| Crystal | Space group | System | Functional | Lowest zone-center optical phonon frequency (negative if imaginary) [cm^-1] |
|---|---|---|---|---|
| tetragonal TaNiCu2 | P4mm | - | DFT-r2SCAN | 127.2 |
| rhombohedral LiCa2AgBr6 | R3 | +4.5% uniaxial strain along [1-100] | PBEsol+D3 | 41.56 |